First-principles data

H at an interstitial site in amorphous In-Ga-Zn oxide (In:Ga:Zn = 1:1:2 at. ratio), charge +1, hydroxyl O bonded to Zn at 2.03 and 2.07 Å and In at 2.27 Å, next O at 1.95 Å from H by DFT (r2SCAN) (remark: a learned potential made the glass; this method's wavenumbers just missed their lab check) → harmonic O-H stretch wavenumber 3320 cm-1, O-H bond length 0.988 Å, Bader charge of H 0.60 e
electron-induced fragmentation of a free Si(OSiH₃) molecule into a singly charged silicon cation, neutral SiH₃O and 2 outgoing electrons by B2GP-PLYP-D3(BJ)//ωB97X-D3(BJ) (remark: not checked against measurements) → thermochemical threshold energy at 0 K 13.26 eV